Calculations on a F-for-O substitution adjacent to an O vacancy in monoclinic hafnium(IV) oxide (3-fold Hf-coordinated O site (mean distance 2.08 Å) and 3-fold Hf-coordinated O site (mean distance 2.08 Å), total magnetic moment 1 μB for q = +2 and 0 μB for q = +1, metastable configuration for q = +1) with DFT-HSE06 (remark: the pair isn't bound at some charges) yield a double donor level (2+/1+) above Ev of 3.94 eV and a double donor level (2+/1+) below Ec of 1.78 eV.